DFT results

Nb (space group Im-3m), Sb on Nb's site | DFT-PBEsol (remark: this method missed its lab check) | relaxation volume ΔV_rel: 2.4 Å^3
Ir(111)-(2×2) with 0.25 ML of O in fcc sites, C atom (in C9H15Pt; bonded to 3 C and Pt) of the adsorbed product of the step Pt(MeCp)Me3 → C9H15Pt* + H* (Pt(MeCp)Me3 dissociates at a C-H bond of the ring's methyl), adsorbate coverage of 0.98 per nm² | RPBE ΔSCF on r2SCAN+rVV10 geometries (remark: its lab check passed, but had no case like this; the product may have lower forms) | C 1s BE (vs. E_F, one-point calibration to experiment): 284.54 eV
gaseous SiF(NMe2)⁺, doublet, cation of: (dimethylamido)fluorosilicon | ωB97X-D3(BJ) | zero-point energy correction: 2.361 eV
bare Cu(111), ordered monolayer of the carboxylic acid C13H26O2 (R-COOH → RCOO* + ½ H2, R = dodecyl), 3.64 molecules per nm², 1 per cell | optB88-vdW on rev-vdW-DF2 geometries (remark: this kind of calculation missed its lab check; such changes were mostly too negative; noisy by about 0.05 eV) | coating-induced work function change: -0.90 eV
HBr-adsorbed hydroxylated wurtzite ZnO(0001) slab with 5.6 bridging OH/nm², undissociated, 0.92 molecules/nm² | r2SCAN+rVV10 (remark: the slab has an unscreened polarization field; at best metastable, as a reacted form is lower in r2SCAN+rVV10; a bond of the surface opens) | deformation energy of the substrate: 0.19 eV | energy cost of distorting the adsorbate from its free geometry to its adsorbed geometry: 0.00 eV | adsorbate-surface interaction energy relative to the deformed fragments: -0.41 eV | E_c^nl contribution to E_ads: -0.16 eV | zero-point energy change upon adsorption (ΔZPE): 0.04 eV | harmonic wavenumber of the highest-frequency adsorbate mode: 2531 cm^-1
monoclinic (P21/c) ZrO2 with Ge on 6.25% of the cation sites, clamped to the polar phase's (001) plane at +2% biaxial strain, in its own lowest orientation, one quasi-random Zr30Ge2O64 cell | DFT-PBEsol (remark: not checked against measurements) | shortest pseudocubic lattice parameter: 5.111 angstrom | intermediate pseudocubic lattice parameter: 5.133 angstrom | largest of the three pseudocubic cell lengths: 5.385 angstrom
gas-phase silylation Pt(acac)2 + SiH4 → Pt(SiH3)(acac) + Hacac, Hacac: acetylacetone (enol), acac: acetylacetonate | r2SCAN-D4//ωB97X-D3(BJ) (remark: not checked against measurements; a far lower saddle may exist) | TS enthalpy at 298 K relative to separated reactants (singlet pathway, step 2 of 2): 38.6 kJ mol⁻¹
melt-quenched amorphous InGaZnO4 (quench rate 270 K/ps), O atom (bonded to 2 In and 1 Ga; 2.80 Å from the defect) at an O vacancy holding one H (charge -1; as H on metal; the missing O was bonded to 2 In and 1 Ga; nearest metals In at 1.8 Å, Ga at 2.1 Å, In at 2.4 Å, In at 3.5 Å and Ga at 3.5 Å) | HSE06 on r2SCAN geometries (remark: such values missed their lab check; a learned potential made the glass; it may ionize in a larger cell; metals trap two of the electrons, and in HSE06 such forms are almost never as stable as charge +1) | ¹⁷O NMR quadrupolar coupling parameter C_Q: 6.16 MHz
wurtzite AlN with Zn on 16.7% of the cation sites and Ti on 16.7% of the cation sites, (0001) film at -1% biaxial strain, one quasi-random Al32Zn8Ti8N48 cell | DFT (r2SCAN) (remark: the same calculation in r2SCAN+rVV10 missed its lab check) | square of the thickness-mode electromechanical coupling factor k_t: 4.5 %
the reaction Mo(PhEt)* + O* → Mo(cyclo[C(CHCH3)CHCHCHCHCH])* + OH* on Mo(321), PhEt: ethylbenzene | rev-vdW-DF2 (remark: this method missed its lab check) | activation energy relative to the separately adsorbed reactants: 1.71 eV
the reaction NbF5(g) + Si2Cl6(g) + 11/2 H2(g) → NbSi2(s) + 6 HCl(g) + 5 HF(g) | RPBE//rev-vdW-DF2 (remark: this method missed its lab check, putting depositions too far uphill) | electronic energy of reaction: 7.06 eV | free energy change of the reaction at 200 °C, 1 bar of each gas: 4.88 eV | free energy change of the reaction at 300 °C, 1 bar of each gas: 4.37 eV | free energy change of the reaction at 400 °C, 1 bar of each gas: 3.86 eV
the gas-phase dissociative ionization e⁻ + TeOF4 → TeOF3⁺ + F + 2 e⁻ | PBE0-D3(BJ)//ωB97X-D3(BJ) (remark: not checked against measurements; a ground state's spin is unsure) | thermochemical threshold at 0 K: 13.94 eV